Computed values

compound; method; remark; result
3R-stacked bilayer MoS2; r2SCAN+rVV10; -; "normal stiffness 68.2 GPa/nm; tangential interface stiffness (K_t) 24.2 GPa/nm; interlayer gap between outermost atomic planes 3.11 Å"
film of body-centered tetragonal In (110) on cubic C (100), coincidence cell 3; r2SCAN+rVV10; -; minimum atom–atom distance between film and substrate 2.21 Å
Pm-3m BaZrO3(110) on Fd-3m ZnCr2O4(110), fit 2; r2SCAN+rVV10; -; "work of separation (WoS) 2.94 J m-2; minimum atom–atom distance between film and substrate 1.91 Å; potential step due to the interface dipole -1.12 eV"
TaN (10-10) [P-62m]/rhombohedral GaF3 (01-12) interface; r2SCAN+rVV10 with HSE06 band edges; this method failed a lab check: a barrier's change between two metals on one substrate; "Schottky barrier to the conduction band 1.44 eV; Schottky barrier to the valence band 6.32 eV"